Calculations on the etch step (*C)3Si(OH) + HBr(g) → (*C)3SiBr + H2O(g) (HBr replacing OH) on OH-functionalized (0001) surface of 4H-SiC (one Si–OH bond per top Si atom) (lateral cell size: 0.98 nm²) with rev-vdW-DF2//r2SCAN+rVV10 (remark: r2SCAN+rVV10 missed its lab check on barriers; a higher saddle may lie on the way; on the hexagonally stacked one of this polytype's two terraces; the saddle covers only a later part of the step; the saddle covers only part of the step; the saddle may be that of another motion) yield an E(TS) − E(adsorbed products) of 2.13 eV.

Calculations on CH3CH(CH3)OH* → CH3CH(CH2)OH* + H* on W(110) with rev-vdW-DF2 (remark: not checked against measurements) yield a reaction energy with each species adsorbed separately of -0.56 eV.